First-principles data

The reaction N-H* + N-Ti(NH2)3* → (N)2Ti(NH2)2* + NH3 (condensation; following N-H* + TiCl4 → N-TiCl3* + HCl and then N-TiCl3* + NH3 → N-TiCl2(NH2)* + HCl and then N-TiCl2(NH2)* + NH3 → N-TiCl(NH2)2* + HCl and then N-TiCl(NH2)2* + NH3 → N-Ti(NH2)3* + HCl; the grafted Ti is bonded to one NH and one NH2 of the surface) on AlN(10-10), with one NH2 on each top Al and one H on each top N (0.93 nm² cell) was studied in r2SCAN+rVV10, where its vacuum-referenced highest occupied level of the unreacted slab equals -5.32 eV, its vacuum-referenced LUMO level of the slab prior to the reaction equals -1.61 eV and its change in the slab's outward dipole per supercell on going from the initial surface to the saddle point equals 0.12 e Å.

Within r2SCAN+rVV10, interstitial Ag in 2H-MoSe2 (space group P63/mmc) is found to have a Bader charge on Ag for defect charge state q = +1 of 0.45 e and a Bader charge on Ag for defect charge state q = 0 of 0.37 e.

An O atom (bonded to H and C, and to Zn of the surface; donating an H bond to O) of intact adsorbed EtOH on fluorinated wurtzite ZnO(10-10), with 11.9 F per nm² (coverage 0.75 per nm²) was studied in r2SCAN on r2SCAN+rVV10 geometries (remark: the surface is metastable, as it has a lower form), where its Bader effective charge of oxygen in the ground state equals -1.24 e, its QTAIM charge of O in the presence of the core hole, including the hole's charge equals -0.76 e and its screening electrons gained by the adsorbate with the core hole (Bader count, which overstates charge transfer) equals 0.21.

a near-interfacial C_i defect in the SiO2-on-4H-SiC(1-100) structure (depth 0.6 Å in amorphous SiO2 measured from interface 2, bonds to 1 O and 1 Si in the +2 charge state and to 3 Si in the -2 state) was studied in HSE06 (remark: one site in one model; this method missed its lab check), where its isotropic C-13 hyperfine parameter of the atom with the largest spin population, charge -1 equals 65.5 MHz.

Within GGA-PBEsol, interstitial Pd in rutile GeO2 (space group P42/mnm) (in the lowest form on its migration path) (remark: not checked against measurements) is found to have a lowest principal elastic dipole moment at charge +2 and EF = Ev (positive sign: defect expands the lattice) of 15.9 eV, an intermediate principal value of the elastic dipole tensor (positive = expansive) for charge state +2, Fermi level at the VBM of 25.6 eV and a maximum eigenvalue of the elastic dipole tensor Pij for q = +2 and EF = E_VBM (positive = expansive) of 40.2 eV.

Within RPBE//rev-vdW-DF2, TiI4 adsorbed on Al-terminated γ-TiAl(110) precovered with 8.8 H per nm² (1.37 nm² cell) (remark: the same calculation in rev-vdW-DF2 missed its lab check on clean surfaces; may include the slab's own magnetism; it binds differently on the clean surface) is found to have a shift in adsorption energy vs. the clean surface (positive if weaker) of -1.36 eV.

Within r2SCAN with HSE06 band edges, substitutional bromine on the oxygen site (BrO) in ferroelectric lithium niobate (space group R3c) (remark: an unsure finite-size correction; the host's gap is unsure; this method missed its lab check) is found to have a (+7/+5) thermodynamic transition level above the valence band edge of 1.09 eV, a (+7/+5) thermodynamic transition level below the conduction band edge of 3.94 eV, a (+5/+1) thermodynamic transition level above the valence band edge of 1.65 eV and a (+5/+1) thermodynamic transition level below the conduction band edge of 3.39 eV.

the reaction Ti(CH3CH(CH3)O)2* → TiO(CH3CH(CH3)O)* + CH3CHCH3* on N/Ti-terminated TiN(100) was studied in harmonic transition-state theory on rev-vdW-DF2 (remark: this method missed its lab check on barriers; the barrier may be too low, as DFT didn't follow the whole path), where its log10 of the forward rate constant in s⁻¹ at 200 °C equals 0.8, its log10 of the forward rate constant in s⁻¹ at 300 °C equals 3.0, its log10 of the forward rate constant in s⁻¹ at 400 °C equals 4.6 and its lg(k_rev/s⁻¹) at 300 °C, site-normalised, unit coverages equals 0.4.

Within optB88-vdW//rev-vdW-DF2, N2H4* dissociation to 2 NH2* on the Mo(110) surface covered with 4.5 N(CH3)2 per nm² (slab area 1.12 × 10⁻¹⁴ cm² per cell) (remark: the same calculation in rev-vdW-DF2 missed its lab check on clean surfaces' barriers; the barrier may be too high, as the path starts above the reactants' lowest state; the layer rearranges into a higher form than its reference, and a lower one may exist) is found to have a transition-state destabilization relative to the clean surface, both energies referenced to the gas (positive = less stable) of 1.52 eV.

Within HSE06 on r2SCAN geometries, an O atom (bonded to 3 In; 3.34 Å from the defect) at an O vacancy holding one H (charge +1; as H on metal; the missing O was bonded to 2 In and 2 Zn; nearest metals Zn at 1.7 Å, Zn at 1.8 Å, In at 2.5 Å, In at 2.7 Å and Zn at 3.6 Å) in amorphous mixed oxide of indium, gallium and zinc in the atomic proportions 3:1:1 (remark: such values missed their lab check; a learned potential made the glass) is found to have a ¹⁷O QCC (C_Q) of 6.52 MHz.

Within r²SCAN, InGaZnO4 (R3m) with Pb on 11.1% of the Zn sites (1.4×10²¹ cm⁻³) (crystal with Ga and Zn in separate layers, periodic array of neutral dopants, at the undoped r2SCAN lattice, site symmetry m) (remark: not checked against measurements; the cell's shape limits the site symmetry) is found to have a mean radius R1 of the first coordination shell of Pb of 2.293 Å, a min. NN distance of Pb of 2.260 Å, a longest Pb nearest-neighbor bond length of 2.316 Å, a Pb offset from the regular lattice position of 0.15 Å and a mean nearest-neighbour distance at the substitution site in the pristine host of 1.987 Å.

Within r2SCAN with HSE06 band edges, interstitial palladium (Pd_i) in hawleyite (cadmium sulphide) (remark: a lower state may be missing; a further charge may be stable; a charge may not be stable) is found to have a maximum stable charge state, q_max of 2 e.

A Ga atom (bonded to 5 O; 3.76 Å from the defect) at an O vacancy (charge 0; the missing O was bonded to 3 In and 1 Ga; nearest metals In at 1.8 Å, In at 2.0 Å, Ga at 2.1 Å, In at 2.7 Å and Ga at 3.7 Å) in amorphous In-Ga oxide (In:Ga = 3:1) was studied in HSE06 on r2SCAN geometries (remark: such values missed their lab check; a learned potential made the glass; it may ionize in a larger cell), where its nuclear quadrupole coupling constant C_Q of ⁷¹Ga equals 9.4 MHz.

Within GGA-PBEsol, the band of the symmetric N-C stretch of CH3 bonded to N (3 modes per cell) at the reacting site after the step O-H* + Hf(NMe2)4 → O-Hf(NMe2)3* + HNMe2 on (2×1)-reconstructed Ge(100) surface with each dimer capped by one OH and one H and all OH on the same side of the row (computational cell 1.3 nm² in area) (remark: another conformer than in r2SCAN+rVV10; the product may have lower forms) is found to have an average interatomic distance in the bonds that stretch of 1.449 Å.

Within r2SCAN on HSE06 geometries, the fluorine-lanthanum pair (FO–LaZr) in ZrSiO4 (zirconium silicate) (space group I4_1/amd) (charge +1, spin 1/2, about C1 symmetry, nucleus: F with 1 Si at 1.65 Å, 1 La at 2.41 Å and 1 Zr at 2.48 Å, part of the defect, 5.44 Å from the atom with the most spin) (remark: the defect's images may have set the spin's place; in a test radical the isotropic part was over 25% off the all-electron value) is found to have an isotropic part of the fluorine-19 hyperfine coupling of -0.25 MHz and an axial component b of the fluorine-19 hyperfine interaction (A∥ = a_iso + 2b) of 0.40 MHz.

Within GGA-PBEsol, the Σ3 (112)[1-10] symmetric tilt grain boundary in fcc Ir (pulled along its normal at 0 K with the lateral lattice held, 32-site bicrystal 2.7 Å across at its narrowest with boundaries 13 Å apart, 450 eV cutoff, strain counted from the clean bicrystal's length, tension positive) is found to have a tensile stress at 0% strain of 0.6 GPa, a tensile stress at 3% strain of 16.7 GPa, a tensile stress at 6% strain of 27.5 GPa, a tensile stress at 9% strain of 33.7 GPa, a tensile stress at 12% strain of 38.7 GPa and a tensile stress at 12.75% strain of 39.2 GPa.

Substitutional iridium on the zirconium site (IrZr) in monoclinic zirconium dioxide (space group P2_1/c) (charge +3, spin 2, about C1 symmetry, nucleus: O with 1 Ir at 1.98 Å and 3 Zr at 2.21 to 2.46 Å, 1.98 Å from the atom with the most spin) was studied in r2SCAN on HSE06 geometries, where its ¹⁷O quadrupolar coupling constant CQ equals -4.51 MHz and its Voronoi atomic spin population ρ equals 0.151 electrons.

S on N's site with added H near the interface of Al2O3 on GaN(0001) (4.1 Å into the GaN from interface 1, the Ga face, (0001), of GaN against Al2O3) was studied in HISS (remark: one site in one model; not checked against measurements), where its hydrogen binding energy (positive when bound, relative to the free atom) for a charge-conserving reaction at q = +1 equals -0.57 eV and its binding energy relative to an isolated H atom with the Fermi level at the conduction band minimum of GaN (positive = bound) equals 1.45 eV.

Within r²SCAN, an In atom (bonded to 5 O; to 6 O without the defect; 2.55 Å from the defect) at an O vacancy (charge 0; the missing O was bonded to 3 In; nearest metals In at 1.8 Å, In at 2.0 Å, In at 2.6 Å, In at 3.5 Å and In at 3.8 Å) in amorphous-phase In2O3 (remark: not checked against measurements; a learned potential made the glass; the structure isn't a minimum in HSE06; with the core hole its sign may differ) is found to have an initial-state contribution to the In 1s binding energy shift from the average over In atoms in the defect-free film of 0.25 eV and an initial-state In 1s core-level shift (CLS) from the same atom's binding energy in the pristine structure of 0.65 eV.

Within r2SCAN on HSE06 geometries, the gallium-oxygen pair (Ga_Al–O_i) in alpha-aluminum oxide (charge -1, spin 1/2, about C1 symmetry, nucleus: O with 4 Al at 1.83 to 1.99 Å, 2.18 Å from the atom with the most spin) (remark: this charge is never the stable one; in a test radical the isotropic part was over 25% off the all-electron value) is found to have a ¹⁷O A_iso of -30.0 MHz and an anisotropic ¹⁷O hyperfine coupling constant b (A∥ = a + 2b) of -7.84 MHz.

Within r2SCAN+rVV10, a Hf atom (in a molecule with no bond to the surface; bonded to 3 N and 5 C) of intact adsorbed HfCp(NMe2)3 on NH2/NH-terminated β-Si3N4(0001) with 6.0 NH2 nm⁻² and 6.0 NH nm⁻² (adsorption density 0.67 nm⁻²) is found to have a minimum Hf–N bond length of 2.03 Å, a maximum bond distance r_max(Hf–N) of 2.06 Å, a minimum Hf–C bond length of 2.50 Å, a maximum bond distance r_max(Hf–C) of 2.56 Å and a vertical distance above the highest heavy atom of the adsorbate-free surface of 4.1 Å.

Within HSE06, substitutional arsenic on the indium site (AsIn) in InAlP2 (space group P-4m2) is found to have a r_min(As–P), charge state q = -1 of 2.44 Å, an off-centre displacement of the As atom at charge -1 of 0.53 Å, a r_min(As–P), charge state q = -2 of 2.39 Å and an off-centre displacement of the As atom at charge -2 of 0.89 Å.

the gas-phase formation of MoH(O)Cl3 and GeH3Cl from MoOCl4 and GeH4 via ligand exchange was studied in ωB97X-D3(BJ), where its change in entropy from reactants to products at 298 K and 1 bar equals 32.1 J/(mol K) and its ΔZPE of reaction equals 4.2 kJ/mol.

Within r2SCAN+rVV10, the reaction PH3(g) → PH2* + H* (dissociative adsorption; PH2 goes to the Ga atom and H to the Sb atom) at two bonded surface atoms (bare Ga and bare Sb) on clean (110)-oriented GaSb surface (slab model with a 1.58 nm² lateral cell) (remark: not checked against measurements) is found to have a binding energy before reaction (negative if bound) of -0.80 eV, an energy of the product relative to the separated reactants of -0.05 eV and a reaction energy at the most stable site found, from separated reactants to product of -0.42 eV.